crystal  method  remark  log10 of an upper bound on the high-pressure rate constant in s⁻¹ (200 °C)  log10 of an upper bound on the high-pressure rate constant in s⁻¹ (300 °C)
gas-phase reaction WOF4(PH3) → WOF4 + PH3  a collision-limit estimate on PBE0-D3(BJ)  not checked against measurements  11.9  12.7